{"compound": "TaMoN", "space_group": "P4/nmm", "method": "the RPA on the rivals' mixture (on r2SCAN's orbitals)", "E_RPA(compound) − E_RPA(competing phases) [meV per atom]": 7}